DFT results

a single platinum adatom on the fluorine-terminated (111) surface of silicon (one fluorine atom per top-layer atom) was studied in r2SCAN+rVV10 (remark: this method missed its lab check on metal adatoms; the adatom is metastable, as it's lower once it enters or rearranges the surface; it lies within the top layers, so is no ordinary adatom; an idealized termination), where its adsorption energy relative to the free atom (negative = bound) equals -5.064 eV. Within r2SCAN+rVV10, an individual In atom on the (100) surface of Pt (remark: this method missed its lab check on metal adatoms) is found to have an adsorption energy relative to the free atom (negative = bound) of -4.857 eV. Within r2SCAN+rVV10, a single Pt atom adsorbed on Ta(110) at a biaxial strain of −1.5% (remark: this method missed its lab check on metal adatoms) is found to have an adsorption energy relative to the free atom (negative = bound) of -7.596 eV. Within RPBE, a single C adatom on Ir(100) (remark: not checked against measurements) is found to have an adsorption energy relative to the free atom (negative = bound) of -7.454 eV. Within r2SCAN+rVV10, a single O adatom on Hf(0001) (remark: not checked against measurements; the slab's magnetism may be an artefact) is found to have an adsorption energy relative to the free atom (negative = bound) of -9.211 eV. Within PBEsol, an isolated manganese adatom on the (110) surface of copper subjected to 1.5% tensile biaxial strain (remark: the same calculation in r2SCAN+rVV10 missed its lab check on metal adatoms) is found to have an adsorption energy relative to the free atom (negative = bound) of -3.427 eV. Within PBEsol, a single Cl adatom on clean InP(110) (remark: not checked against measurements) is found to have an adsorption energy relative to the free atom (negative = bound) of -2.490 eV. Within r2SCAN+rVV10, a single Co adatom on Mo(110) with Zr in a quarter of its top layer (remark: this method missed its lab check on metal adatoms; functionals disagree on its spin; the added element's arrangement is assumed) is found to have an adsorption energy relative to the free atom (negative = bound) of -4.397 eV. Within PBEsol, an individual P atom on the (100) surface of W (remark: not checked against measurements) is found to have an adsorption energy relative to the free atom (negative = bound) of -7.359 eV. an individual Mn atom on the (100) surface of Nb was studied in r2SCAN+rVV10 (remark: this method missed its lab check on metal adatoms; functionals disagree on its spin), where its adsorption energy relative to the free atom (negative = bound) equals -3.355 eV. an individual O atom on the (100) surface of Ag was studied in r2SCAN+rVV10 (remark: not checked against measurements), where its adsorption energy relative to the free atom (negative = bound) equals -3.840 eV. a single Hf adatom on TiN(111), with a full layer of O in the places of the next N was studied in RPBE (remark: the same calculation in r2SCAN+rVV10 missed its lab check on metal adatoms; an idealized termination), where its adsorption energy relative to the free atom (negative = bound) equals -5.748 eV. a single Ta atom adsorbed on clean orthorhombic NiSi(010) (Pnma axes, b shortest) was studied in rev-vdW-DF2 (remark: the same calculation in r2SCAN+rVV10 missed its lab check on metal adatoms; the adatom is only metastable, as it can enter the surface; the adatom is metastable, as it's lower once it enters or rearranges the surface; the thin slab distorts; the surface is metastable, as it has a lower form), where its adsorption energy relative to the free atom (negative = bound) equals -7.551 eV. Within PBEsol, a single hydrogen adatom supported on monolayer ZrS₂ in the 1T phase (remark: not checked against measurements) is found to have an adsorption energy relative to the free atom (negative = bound) of -1.824 eV. Within r2SCAN+rVV10, a single palladium adatom supported on monolayer PtSe₂ in the 1T phase (remark: this method missed its lab check on metal adatoms) is found to have an adsorption energy relative to the free atom (negative = bound) of -2.713 eV. Within r2SCAN+rVV10, a single Co atom adsorbed on the Ru(0001) surface at 1/4 ML N coverage (remark: this method missed its lab check on metal adatoms; the slab's magnetism may be an artefact; the added element's arrangement is assumed) is found to have an adsorption energy relative to the free atom (negative = bound) of -3.727 eV.